With r2SCAN meta-GGA, we obtain for Zn4Cu4Pt [I4/mmm] an electrons per atom (filled shells, Pt 5d) of 9.4, a band centre from the Fermi level (filled shells, Pt 5d) of -3.63 eV, an electrons per atom (filled shells, Cu 3d) of 9.8, a band centre from the Fermi level (filled shells, Cu 3d) of -3.21 eV, an electrons per atom (filled shells, Zn 3d) of 10 and a band centre from the Fermi level (filled shells, Zn 3d) of -7.81 eV.
Calculations on CuHfSi [P4/nmm] with r2SCAN meta-GGA yield an electrons per atom (filled shells, Hf 5d) of 3.2, a band centre from the Fermi level (filled shells, Hf 5d) of -2.40 eV, an electrons per atom (filled shells, Cu 3d) of 9.7, a band centre from the Fermi level (filled shells, Cu 3d) of -3.85 eV, an electrons per atom (filled shells, Si 3p) of 3.3 and a band centre from the Fermi level (filled shells, Si 3p) of -3.56 eV.